DFT results

* P impurity at the Sigma 3 (112) symmetric tilt boundary about [1-10] in bcc Mo, areal solute density 1/0.73 nm⁻²: DFT (PBEsol) (remark: only its sign in r2SCAN was checked against measurements) solute-induced change in the work of separation per solute atom in the Rice-Wang model, lowest-energy site on either fracture surface (negative = embrittling) -1.97 eV
* monocation [Ce(C3H2O4)(H2O)8]⁺ in water solution, tricapped trigonal prismatic, doublet, ligand bound by 1 carboxyl O; ligand, in any protonation state: malonate: ωB97M-V/SMD//B3LYP-D4 with no outer waters energy of the highest occupied molecular orbital -8.966 eV, ε_LUMO (orbital may be diffuse) 0.309 eV, solvation free energy (continuum model) -587.3 kJ mol⁻¹, magnitude of the dipole moment with the center of mass as origin 32.81 D
* one Ti atom filling a single Si vacancy 3.8 Å beneath the Co/Si-terminated (110) facet of CoSi2: RPBE on rescaled rev-vdW-DF2 geometries (remark: the same calculation in rev-vdW-DF2 missed its lab check on pure metals) E_f(Ti_Si) with respect to solid Ti and Si -0.26 eV
* monoclinic HfO2 [P21/c], Te on O's site, on the O site with 3 Hf neighbours at a mean 2.08 Å, net spin 0 μB at charge 0 and 1 μB at charge -1: HISS (remark: the host also self-traps holes; such values missed their lab check) 0 K emission peak width (FWHM) for capture of a VBM hole by the -1 charge state 0.51 eV
* the aqueous cleavage of the Si-Ge bond of Si(GeH3)F2-GeH3 (a cluster model of SiGe) by F⁻, 3 further explicit waters, etchant at 1 mol/L, associative path: LC-ωPBE-D3(BJ)/SMD//B3LYP-D4 (remark: this method missed its lab check; no saddle was found, so a constrained structure stands in for it; in ωB97M-V/SMD it lies below a neighboring minimum, so is no barrier from that side) Gibbs free energy of TS3 (Si-O bond formation) relative to the separated reactants at 25 °C 54.4 kJ mol⁻¹
* gas-phase dissociative ionization e⁻ + AlMe3(PH3) → AlMe2(PH3)⁺ + CH3 + 2 e⁻: ωB97M-V//ωB97X-D3(BJ) (remark: not checked against measurements) reaction threshold energy from thermochemistry at 0 K 8.77 eV
* aqueous conversion of [RuF2(OH)3(H2O)]²⁻ (octahedral, doublet) to [RuF2(OH)3]²⁻ (square pyramidal, quartet), water in the balanced reaction taken as liquid: ωB97M-V/SMD//B3LYP-D4 with no outer waters (remark: not checked against measurements) ΔG° at 25 °C 42.8 kJ mol⁻¹
* conversion of adsorbed CHC and adsorbed oxygen into adsorbed C2 and adsorbed OH on W(110): RPBE//rev-vdW-DF2 (remark: not checked against measurements) reaction energy with each species adsorbed separately 1.17 eV
* β-Si3N4 [P63/m], rhenium replacing silicon (Re_{Si}), M_tot = 0 μ_B at q = -1, M_tot = 1 μ_B at q = -2, metastable state at q = -2: r2SCAN meta-GGA (remark: one charge is never the lowest (negative U); this method missed its lab check) (1−/2−) thermodynamic transition level above the valence band edge 4.34 eV, (1−/2−) thermodynamic transition level below the conduction band edge 0.64 eV
* Ta [Im-3m], suspended (110)-oriented film, 0.7 nm in thickness,, slab of 3 atomic layers, ordered N adlayer (6.5 atoms/nm²) on the top surface: r2SCAN meta-GGA z(N) − z(highest film atom) 0.77 Å, d_min(N_ads–Ta) 1.97 Å
* gas-phase dissociative ionization e⁻ + OMCTS → C8H23O4Si4⁺ (SMILES [CH2][Si]1(C)O[Si](C)(C)O[Si](C)(C)O[Si](C)(C)O1) (rearranged) + H + 2 e⁻, parent molecule: octamethylcyclotetrasiloxane: PBE0-D3(BJ)//ωB97X-D3(BJ) (remark: not checked against measurements) reaction threshold energy from thermochemistry at 0 K 9.40 eV
* Dy2O3 [Ia-3], interstitial W, with the pure elements as reservoirs: rev-vdW-DF2 with HSE06 band edges (remark: a lower state may be missing; an unsure finite-size correction; the guest's 4f shell is frozen; not checked against measurements) formation energy ΔE_f with the Fermi level at the center of the bandgap 4.56 eV, lowest-formation-energy charge state at midgap 3 e
* CaSi2 [R-3m], 0.2 at.% excess Si: r²SCAN + transition-state theory with r²SCAN vibrations (remark: this method missed its lab check on diffusion in compounds; a lower path may exist) Arrhenius activation energy of the basal-plane mass-transport diffusion coefficient of complete formula units (not a tracer coefficient) at 300 °C 1.24 eV, base-10 logarithm of the in-plane (basal) formula-unit diffusion coefficient for net, non-tracer transport, in cm²/s, at 100 °C -20.9, base-10 logarithm of the in-plane (basal) formula-unit diffusion coefficient for net, non-tracer transport, in cm²/s, at 300 °C -15.3, base-10 logarithm of the in-plane (basal) formula-unit diffusion coefficient for net, non-tracer transport, in cm²/s, at 400 °C -13.5, frequency factor for net diffusion of entire formula units perpendicular to the c axis (not tracer diffusion) 4e-05 cm²/s, diffusional activation volume, net transport of stoichiometric formula units rather than tracer, in-plane (basal) -0.42 atomic volumes
* HfO2:Ba (Pca2₁, 6.25% cation-site substitution, 3.12% of O sites vacant for charge balance), 0 GPa, Hf30Ba2O62 quasirandom supercell, single configuration: r2SCAN meta-GGA tr(ε^S)/3 (static, relative) 22.5, ε_11^S (static, a = long axis) 20.8, strain-clamped static dielectric constant ε_bb 22.6, clamped static relative permittivity along the polar axis c 24.1
* intralayer Ti interstitial in free-standing monolayer 2H-WS2: rev-vdW-DF2 (remark: the same atoms are lower as another defect; such values missed their lab check) (1−/2−) thermodynamic transition level above the valence band edge 2.35 eV, (1−/2−) thermodynamic transition level below the conduction band edge -0.48 eV, (-1/-2) transition level referenced to vacuum -3.58 eV
* BH3* → BH2* + H* on Rh(111) already carrying 23.8 × 10¹⁴ B adatoms/cm², surface cell area 1.01 nm²: harmonic transition-state theory on optB88-vdW//rev-vdW-DF2 (remark: the same calculation in rev-vdW-DF2 missed its lab check on clean surfaces' barriers; the surface itself rearranges; the layer rearranges into a lower form than its reference; an adsorbed state may be short-lived; the layer has a lower arrangement that the search missed; counts from the reactant's rearranged layer; the top may be too high, as its layer is in a higher form than the reactant's) decadic logarithm of the forward rate coefficient in s⁻¹ at 200 °C 8.8, decadic logarithm of the forward rate coefficient in s⁻¹ at 300 °C 9.5, decadic logarithm of the forward rate coefficient in s⁻¹ at 400 °C 10.0, 300 °C reverse rate constant per site at unit coverages, log10(k/s⁻¹) 10.5
* 4H-SiC, oxygen–fluorine complex (O_{i}–F_{C}), 4H polytype, charge 0, spin 1/2, on the quasi-cubic site of C, about Cs symmetry, nucleus: Si with 1 F at 1.77 Å and 3 C at 1.84 to 1.85 Å, with the most spin, mean of 2 alike: HSE06 hybrid DFT (remark: probably depends on the cell's size; the isotropic part lacks core polarization) eigenvalue of A(²⁹Si) closest to zero -32.1 MHz, ²⁹Si hyperfine parameter A_2 (principal values ordered by magnitude) -32.7 MHz, largest-magnitude principal value of the ²⁹Si hyperfine tensor -90.7 MHz
* aqueous half-reaction [VF3(H2O)3] + e⁻ ⇌ [VF3(H2O)3]⁻: PBE0-D3(BJ)/SMD//B3LYP-D4 with 12 explicit outer waters (remark: the method's mean absolute error on like measurements is 0.19 V) standard reduction potential on the SHE scale -0.70 V
* a-In–Ga–Zn–O with cation ratio In:Ga:Zn = 5:1:3, Zn atom (bonded to 4 O; 3.60 Å from the defect) at interstitial H (charge +1; as a hydroxyl; nearest metals In at 2.5 Å, In at 2.5 Å, In at 3.0 Å, In at 3.0 Å and In at 3.0 Å): HSE06 on r²SCAN geometries (remark: such values missed their lab check; a learned potential made the glass) QCC C_Q for Zn-67 -24.2 MHz
* bixbyite In2O3 [Ia-3], Nb on In's site, C2-symmetric In site, charge +2, no free-carrier scattering, 1e20 defects/cm³: r²SCAN + T-matrix and Boltzmann transport (remark: this method missed its lab check on dopants that give free carriers) phonon thermal conductivity at 300 K with the defect's mass mismatch but unchanged force constants 13.4 W/m-K
* gaseous SiF2(NEtMe)⁻, singlet, anion of: (ethylmethylamido)difluorosilicon: ωB97X-D3(BJ) ZPE correction 3.133 eV
* an intermediate of the gas-phase ligand exchange Rh(CH2CHCH2)3 + AlI3 → Rh(CH2CHCH2)2I + Al(CH2CHCH2)I2, singlet, with both the old and the new bonds: PBE0-D3(BJ)//ωB97X-D3(BJ) (remark: not checked against measurements) enthalpy relative to the separated reactants at 298 K -102.2 kJ mol⁻¹
* isolated system of one neutral sodium atom and one neutral phosphorus atom, lowest state found, impact parameter b = 0, vs. E_cm: scalar-relativistic Hartree-Fock (remark: not checked against measurements) classical turning point at 1 eV 2.104 Å, classical turning point at 3 eV 1.851 Å, classical turning point at 10 eV 1.473 Å, classical turning point at 30 eV 1.093 Å, classical turning point at 100 eV 0.798 Å, classical turning point at 300 eV 0.588 Å
* Ti2SnC MAX phase, (10-11) surface orientation, [-12-10] transport direction, no grain boundaries, purely diffuse surface scattering: r²SCAN + a Boltzmann size-effect model (remark: not checked against measurements; its bulk resistivity comes from a calculation that missed its lab check) square-wire resistivity at 295 K and 5 nm linewidth 26.4 micro-ohm cm, square-wire resistivity at 295 K and 10 nm linewidth 18.6 micro-ohm cm, square-wire resistivity at 295 K and 20 nm linewidth 14.6 micro-ohm cm
* RuO2 adsorbed on Ru(0001): r²SCAN+rVV10//rev-vdW-DF2 (remark: the same calculation in rev-vdW-DF2 missed its lab check on binding energies) ΔG_ads (harmonic approximation, 200 °C, 10 Pa) -4.11 eV, ΔG_ads (harmonic approximation, 300 °C, 10 Pa) -3.83 eV, ΔG_ads (harmonic approximation, 400 °C, 10 Pa) -3.55 eV
* H loss from SiHCl* to give SiCl* and H* on the Si-terminated (210) facet of HfSi (axis convention b < c < a): harmonic transition-state theory on rev-vdW-DF2 (remark: this method missed its lab check on barriers) decadic logarithm of the forward rate coefficient in s⁻¹ at 200 °C 9.0, decadic logarithm of the forward rate coefficient in s⁻¹ at 300 °C 9.8, decadic logarithm of the forward rate coefficient in s⁻¹ at 400 °C 10.3, 300 °C reverse rate constant per site at unit coverages, log10(k/s⁻¹) 11.3
* an interstitial O2 molecule in amorphous In-Ga oxide (In:Ga = 1:2), at a site beside a void where it rests at charge 0 as a triplet O2 molecule, with O bonded to no metal, and O bonded to no metal: r2SCAN meta-GGA (remark: a learned potential made the glass; not checked against measurements, and a related check on crystals missed; one site in one model) effective Hubbard correlation energy U of the defect 0.67 eV
* a shorted capacitor of wurtzite Al0.75Sc0.25N (0001) between Cr(111) electrodes, 8 cation planes thick, ordered alloy with zigzag chains of the rarer cation, bcc Cr strained to fit the film, abrupt single-domain model: RPBE on r²SCAN+rVV10 geometries (remark: the same calculation in HSE06 missed its lab check; the electrode is strained by up to 7.1%; an electrode reconstructed; sensitive to spin) Schottky barrier for electrons Φ_Bn (P away from the contact) 1.47 eV, Φ_n (P pointing toward the interface) 1.53 eV, Φ_p (P pointing away from the interface) 2.17 eV, E_F − E_V at the interface that the polarisation points towards 2.12 eV
* the reaction Ir(EtCp)(chd)* + O* → Ir(cyclo[C(CHCH3)CHCHCHCH])(chd)* + OH* on Ir(111), chd: 1,3-cyclohexadiene: rev-vdW-DF2 (remark: this method missed its lab check) reaction barrier referenced to the separately adsorbed reactants 1.34 eV
* Te-substitutional Cl in freestanding ML GaTe: rev-vdW-DF2 (remark: not checked against measurements) E_f(q = 0), Cl2 gas and solid Te references 0.09 eV
* polar orthorhombic (space group No. 29, Pca2_1) ZrO2 containing Mo on 12.5% of cation sites and compensating cation-site vacancies on 6.25% of cation sites, fully relaxed, one Zr26Mo4O64 special quasirandom structure (SQS), single-domain, x_1 along the long axis and x_3 along P, with P referenced to fluorite: r²SCAN+rVV10 clamped-ion elastic constant C33 418 GPa
* RuSi [Pm-3m], Ge on Ru's site: r2SCAN meta-GGA (remark: not checked against measurements) E_f − E_f,min for Ge sites, Ru-rich limit bounded by zero native defect formation energy 3.23 eV, E_f − E_f,min for Ge sites, Si-rich limit bounded by zero native defect formation energy 1.77 eV, ΔE_f relative to the most stable Ge site (midpoint chemical potentials) 2.50 eV